SrAgO2 in Cmmm, no. 65 | MACE-MPA-0 (machine-learned potential) | formation energy from the elements: -1.57 eV atom⁻¹
Mg2ZrCu in P4/mmm, no. 123 | HSE06 (remark: doubtful: it includes the strain energy of another functional's geometry) | formation energy from the elements: 0.00 eV atom⁻¹
Sc3Pd2Cu in P-3m1, no. 164 | r2SCAN | formation energy from the elements: -0.72 eV atom⁻¹
Fe2CoPd3 in P2/m, no. 10 | PBEsol | formation energy from the elements: 0.00 eV atom⁻¹
NbAgCu4 in F-43m, no. 216 | r²SCAN+rVV10 | formation energy from the elements: 0.09 eV atom⁻¹
Y2PN2 in I4/mmm | HSE06 | formation energy from the elements: -0.56 eV atom⁻¹
LiTiHf2O6 in I4/m | PBEsol | formation energy from the elements: -2.72 eV atom⁻¹
WCo4Ga3 in P4/mmm, no. 123 | HSE06 (remark: doubtful: a missing or small moment may come from starting with too little spin, or none) | formation energy from the elements: 0.07 eV atom⁻¹
HfZr2TiN2 in Pm, no. 6 | SCAN (remark: doubtful: it includes the strain energy of another functional's geometry) | formation energy from the elements: -1.41 eV atom⁻¹
ScPt2Pb in Cmcm, no. 63 | PBEsol | formation energy from the elements: -0.76 eV atom⁻¹
Ag3CuY4Te8 in P-4 | r2SCAN | formation energy from the elements: -0.89 eV atom⁻¹
LaAg3Al2 in P6/mmm | HSE06 | formation energy from the elements: -0.29 eV atom⁻¹
Si4AsN3O2 in P1, no. 1, P1 ordering, 42% unlike pairs | r2SCAN | formation energy from the elements: -1.40 eV atom⁻¹
Y2Cr2B3 in C2/m, no. 12 | PBEsol | formation energy from the elements: -0.11 eV atom⁻¹
Pt3Cu5 in P4mm | BLYP (remark: doubtful: it includes the strain energy of another functional's geometry) | formation energy from the elements: -0.03 eV atom⁻¹
PtAg15 in P-6m2, no. 187 | PET-OMAD-S (machine-learned potential) | formation energy from the elements: 0.01 eV atom⁻¹